DFT results

crystal	space group	case	method	remark	result
ScLuO3	#156	-	GW (G₀W₀@PBE)	doubtful	theoretical direct gap E_g,dir 4.450 eV
SnSi5C4Ge2	P3m1	-1.5% biaxial strain in the (10-10) plane	GFN1-xTB (tight binding)	-	V/N 14.8 Å^3/atom
HfTiPtSe6	#156	-	DFT (r2SCAN)	-	theoretical E_gap 0.00 eV
purple plague (AuAl2)	#225	-0.75% [001] uniaxial strain	EAM (force field)	-	elastic strain energy -0.146 meV per atom; axial stress under uniaxial loading (tensile positive) 0.309 GPa